Relaxed structures from a DFT study of these cases:
- tricarbonyl(trimethylenemethane)ruthenium adsorbed on a full inhibitor layer of imidazole (bound by imidazole → C3H3N2* + ½ H2; 4.4 per nm²) on bare Ru(0001)
- the reaction Ru(tmm)(CO)3 → C7H5O3Ru* + H* (by C-H scission; Ru(tmm)(CO)3 = tricarbonyl(trimethylenemethane)ruthenium) at a full inhibitor layer of imidazole (bound by imidazole → C3H3N2* + ½ H2; 4.4 per nm²) on bare Ru(0001)
- the reaction [C3H3N2]* + Ru(tmm)(CO)3 → [C3H3N2]Ru(tmm)(CO)2* + CO (Ru(tmm)(CO)3 = tricarbonyl(trimethylenemethane)ruthenium) at a full inhibitor layer of imidazole (bound by imidazole → C3H3N2* + ½ H2; 4.4 per nm²) on bare Ru(0001)
- the reaction Ru(tmm)(CO)3 → Ru(tmm)(CO)2* + CO* (Ru(tmm)(CO)3 = tricarbonyl(trimethylenemethane)ruthenium) at a full inhibitor layer of imidazole (bound by imidazole → C3H3N2* + ½ H2; 4.4 per nm²) on bare Ru(0001)
- tricarbonyl(trimethylenemethane)ruthenium adsorbed on a full inhibitor layer of imidazole (bound by imidazole → C3H3N2* + ½ H2; 4.4 per nm²), less one molecule per cell, on bare Ru(0001)
- the reaction Ru(tmm)(CO)3 → C7H5O3Ru* + H* (by C-H scission; Ru(tmm)(CO)3 = tricarbonyl(trimethylenemethane)ruthenium) at a full inhibitor layer of imidazole (bound by imidazole → C3H3N2* + ½ H2; 4.4 per nm²), less one molecule per cell, on bare Ru(0001)
- the reaction Ru(tmm)(CO)3 → Ru(tmm)(CO)2* + CO* (Ru(tmm)(CO)3 = tricarbonyl(trimethylenemethane)ruthenium) at a full inhibitor layer of imidazole (bound by imidazole → C3H3N2* + ½ H2; 4.4 per nm²), less one molecule per cell, on bare Ru(0001)
- the reaction [C3H3N2]* + Ru(tmm)(CO)3 → [C3H3N2]Ru(tmm)(CO)2* + CO (Ru(tmm)(CO)3 = tricarbonyl(trimethylenemethane)ruthenium) at a full inhibitor layer of imidazole (bound by imidazole → C3H3N2* + ½ H2; 4.4 per nm²), less one molecule per cell, on bare Ru(0001)

They can include metastable forms and reference structures, such as a clean host or a free molecule. Learned potentials proposed many of the starting structures, and made any amorphous part.

A slab (C25H24N12O3Ru101), relaxed in r2SCAN+rVV10 with the first 50 atoms held:
165
Lattice="13.485 0 0 -6.7425 11.6784 0 0 0 27.5" pbc="T T F"
Ru 0 1.557 6
Ru 2.697 1.557 6
Ru 5.394 1.557 6
Ru 8.091 1.557 6
Ru 10.788 1.557 6
Ru -1.349 3.893 6
Ru 1.348 3.893 6
Ru 4.045 3.893 6
Ru 6.742 3.893 6
Ru 9.439 3.893 6
Ru -2.697 6.229 6
Ru 0 6.229 6
Ru 2.697 6.229 6
Ru 5.394 6.229 6
Ru 8.091 6.229 6
Ru -4.046 8.564 6
Ru -1.349 8.564 6
Ru 1.348 8.564 6
Ru 4.045 8.564 6
Ru 6.742 8.564 6
Ru -5.394 10.9 6
Ru -2.697 10.9 6
Ru 0 10.9 6
Ru 2.697 10.9 6
Ru 5.394 10.9 6
Ru 1.348 0.779 8.126
Ru 4.045 0.779 8.126
Ru 6.742 0.779 8.126
Ru 9.439 0.779 8.126
Ru 12.136 0.779 8.126
Ru 0 3.114 8.126
Ru 2.697 3.114 8.126
Ru 5.394 3.114 8.126
Ru 8.091 3.114 8.126
Ru 10.788 3.114 8.126
Ru -1.349 5.45 8.126
Ru 1.348 5.45 8.126
Ru 4.045 5.45 8.126
Ru 6.742 5.45 8.126
Ru 9.439 5.45 8.126
Ru -2.697 7.786 8.126
Ru 0 7.786 8.126
Ru 2.697 7.786 8.126
Ru 5.394 7.786 8.126
Ru 8.091 7.786 8.126
Ru -4.046 10.121 8.126
Ru -1.349 10.121 8.126
Ru 1.348 10.121 8.126
Ru 4.045 10.121 8.126
Ru 6.742 10.121 8.126
Ru 2.696 1.565 10.244
Ru 5.392 1.557 10.248
Ru -1.348 3.886 10.249
Ru 1.353 3.894 10.25
Ru 6.742 3.891 10.249
Ru 9.428 3.871 10.25
Ru -2.693 6.227 10.242
Ru 8.095 6.23 10.241
Ru -4.037 8.568 10.245
Ru -1.343 8.576 10.25
Ru 1.353 8.567 10.245
Ru 4.041 8.564 10.245
Ru 6.752 8.567 10.229
Ru -5.391 10.903 10.249
Ru -0.005 1.554 10.255
Ru 8.095 1.555 10.258
Ru 10.784 1.554 10.269
Ru 4.041 3.894 10.252
Ru 0.005 6.231 10.252
Ru 2.705 6.229 10.262
Ru 5.397 6.232 10.263
Ru -2.689 10.899 10.256
Ru 0.002 10.896 10.263
Ru 2.699 10.899 10.265
Ru 5.389 10.896 10.259
Ru 1.329 0.763 12.264
Ru 4.031 0.812 12.306
Ru 6.782 0.768 12.276
Ru -0.001 3.081 12.31
Ru 5.368 3.102 12.308
Ru 10.779 3.113 12.341
Ru -1.362 5.442 12.272
Ru 9.498 5.432 12.291
Ru 1.365 5.479 12.315
Ru 4.051 5.476 12.277
Ru 6.789 5.457 12.309
Ru -2.67 7.74 12.297
Ru 0.017 7.79 12.267
Ru 2.695 7.775 12.282
Ru 8.082 7.793 12.256
Ru -4.026 10.115 12.324
Ru -1.36 10.087 12.34
Ru 4.046 10.097 12.327
Ru 6.79 10.117 12.323
Ru 9.41 0.765 12.358
Ru 12.157 0.769 12.359
Ru 2.662 3.131 12.364
Ru 8.063 3.119 12.37
Ru 5.42 7.791 12.352
Ru 1.351 10.111 12.358
C 10.736 1.613 13.731
H 8.929 6.138 14.172
C 0.204 4.468 14.342
C 5.727 4.637 14.331
N -2.633 7.097 14.284
N 3.891 0.538 14.422
N 0.33 3.108 14.428
N 5.564 3.273 14.416
N 7.011 5.075 14.433
N 1.387 5.167 14.423
N 6.734 9.66 14.448
N 4.425 9.765 14.414
N 1.419 9.895 14.422
C 5.615 10.444 14.407
C -3.889 11.282 14.437
C -1.721 11.435 14.411
C 6.873 2.802 14.507
C 1.72 2.903 14.498
C 7.777 3.882 14.516
C 2.36 4.158 14.502
H 4.909 5.323 14.541
C 9.98 6.049 14.518
C 6.225 8.338 14.453
C 4.807 8.413 14.452
C -3.347 9.981 14.478
N -1.934 10.096 14.468
H 5.999 0.163 14.64
H -0.746 4.95 14.577
H 1.501 7.749 14.715
H 5.655 11.493 14.685
H -4.896 11.561 14.727
H 6.826 7.525 14.846
O 10.747 1.594 14.925
H 7.067 1.806 14.87
H 2.134 1.991 14.899
H 3.329 4.365 14.926
H 4.112 7.69 14.857
H -3.814 9.099 14.885
H 8.4 0.263 15.02
H 8.756 3.908 14.978
C 1.635 8.749 15.119
C -1.783 7.091 15.335
C 1.659 10.906 15.316
H -0.978 7.807 15.417
N 10.236 5.409 15.672
C -2.186 6.053 16.186
N 2.004 8.983 16.38
C 2.013 10.346 16.514
H 0.355 6.321 16.772
O 4.926 6.065 16.857
H -1.753 5.764 17.132
C 4.049 6.733 17.224
H 1.547 5.023 17.279
H 2.286 10.823 17.439
C 1.111 5.996 17.473
Ru 2.574 7.611 17.947
H -0.194 8.171 18.335
C 1.076 6.479 18.818
C 3.562 8.886 18.928
C 0.584 7.804 18.996
H 2.736 5.212 19.422
C 2.262 6.175 19.573
O 4.171 9.603 19.591
H 0.633 8.254 19.979
H 2.364 6.593 20.567

A slab (C24H24N12O2Ru101), relaxed in r2SCAN+rVV10 with the first 50 atoms held:
163
Lattice="13.485 0 0 -6.7425 11.6784 0 0 0 27.5" pbc="T T F"
Ru 0 1.557 6
Ru 2.697 1.557 6
Ru 5.394 1.557 6
Ru 8.091 1.557 6
Ru 10.788 1.557 6
Ru -1.349 3.893 6
Ru 1.348 3.893 6
Ru 4.045 3.893 6
Ru 6.742 3.893 6
Ru 9.439 3.893 6
Ru -2.697 6.229 6
Ru 0 6.229 6
Ru 2.697 6.229 6
Ru 5.394 6.229 6
Ru 8.091 6.229 6
Ru -4.046 8.564 6
Ru -1.349 8.564 6
Ru 1.348 8.564 6
Ru 4.045 8.564 6
Ru 6.742 8.564 6
Ru -5.394 10.9 6
Ru -2.697 10.9 6
Ru 0 10.9 6
Ru 2.697 10.9 6
Ru 5.394 10.9 6
Ru 1.348 0.779 8.126
Ru 4.045 0.779 8.126
Ru 6.742 0.779 8.126
Ru 9.439 0.779 8.126
Ru 12.136 0.779 8.126
Ru 0 3.114 8.126
Ru 2.697 3.114 8.126
Ru 5.394 3.114 8.126
Ru 8.091 3.114 8.126
Ru 10.788 3.114 8.126
Ru -1.349 5.45 8.126
Ru 1.348 5.45 8.126
Ru 4.045 5.45 8.126
Ru 6.742 5.45 8.126
Ru 9.439 5.45 8.126
Ru -2.697 7.786 8.126
Ru 0 7.786 8.126
Ru 2.697 7.786 8.126
Ru 5.394 7.786 8.126
Ru 8.091 7.786 8.126
Ru -4.046 10.121 8.126
Ru -1.349 10.121 8.126
Ru 1.348 10.121 8.126
Ru 4.045 10.121 8.126
Ru 6.742 10.121 8.126
Ru 2.695 1.565 10.239
Ru -2.692 6.23 10.246
Ru 8.095 6.225 10.247
Ru -4.038 8.568 10.245
Ru -1.342 8.575 10.247
Ru 1.355 8.566 10.246
Ru 4.042 8.568 10.247
Ru 6.753 8.566 10.232
Ru 0.001 1.55 10.25
Ru 5.397 1.56 10.251
Ru 8.092 1.555 10.261
Ru 10.78 1.557 10.257
Ru -1.354 3.89 10.259
Ru 1.348 3.894 10.252
Ru 4.037 3.894 10.257
Ru 6.747 3.893 10.253
Ru 9.433 3.874 10.266
Ru 0.005 6.226 10.257
Ru 2.704 6.23 10.265
Ru 5.399 6.236 10.266
Ru -5.384 10.902 10.25
Ru -2.688 10.899 10.253
Ru 0.001 10.896 10.265
Ru 2.693 10.896 10.261
Ru 5.391 10.895 10.254
Ru 1.342 0.77 12.263
Ru 4.03 0.81 12.303
Ru 6.769 0.776 12.274
Ru 9.45 0.795 12.297
Ru 12.116 0.785 12.291
Ru -0.041 3.067 12.302
Ru 5.366 3.104 12.306
Ru 10.767 3.062 12.294
Ru 9.494 5.432 12.298
Ru -1.364 5.452 12.28
Ru 1.374 5.477 12.335
Ru 4.053 5.484 12.285
Ru 6.784 5.467 12.314
Ru -2.667 7.747 12.3
Ru 0.03 7.793 12.267
Ru 2.69 7.773 12.285
Ru 8.088 7.793 12.262
Ru -4.018 10.115 12.331
Ru -1.353 10.087 12.335
Ru 4.044 10.125 12.326
Ru 6.797 10.125 12.304
Ru 2.658 3.132 12.36
Ru 8.089 3.106 12.409
Ru 5.419 7.806 12.358
Ru 1.354 10.124 12.352
H 9.063 6.061 14.168
C 0.182 4.448 14.341
C 5.672 4.638 14.312
N -2.534 7.077 14.278
N 3.879 0.529 14.422
N 0.181 3.077 14.421
N 5.556 3.27 14.412
N 1.419 5.032 14.428
N 6.942 5.124 14.442
N 4.406 9.794 14.411
N 6.715 9.825 14.428
N 1.456 10.1 14.416
C 5.545 10.54 14.37
C -1.709 11.465 14.397
C 1.541 2.747 14.471
C 6.88 2.842 14.524
C 2.31 3.932 14.485
C 7.744 3.956 14.541
H 4.814 5.287 14.509
C -3.364 5.999 14.52
C 4.866 8.462 14.466
C 6.285 8.483 14.457
C -3.283 9.958 14.484
N -1.876 10.117 14.458
C -3.87 11.237 14.451
H 6 0.226 14.618
H -0.719 5.009 14.584
H 5.526 11.607 14.604
H 8.529 0.505 14.826
H 6.945 7.707 14.831
H -4.882 11.465 14.759
H 1.861 1.791 14.852
H 7.091 1.864 14.926
H 4.228 7.72 14.926
H 1.484 7.996 14.865
H -3.715 9.06 14.895
H 3.275 4.031 14.958
H 8.714 4.016 15.02
C 1.654 9.013 15.198
C 1.78 11.174 15.211
C -1.684 7.113 15.334
H -0.913 7.863 15.421
N -3.088 5.374 15.675
H 3.002 6.219 15.762
C -2.044 6.064 16.185
N 2.08 9.333 16.419
C 2.156 10.699 16.439
H 4.572 6.098 16.742
C 3.505 6.297 16.722
H 0.859 6.334 16.877
H -1.595 5.796 17.13
H 2.482 11.233 17.316
C 1.364 6.387 17.836
C 2.736 5.995 17.893
C 4.538 8.922 17.936
O 5.592 9.388 17.88
Ru 2.871 8.057 17.953
H 0.747 6.267 18.719
C 3.408 6.276 19.128
H 4.472 6.083 19.195
C 2.117 9.037 19.376
H 2.856 6.174 20.054
O 1.678 9.575 20.293
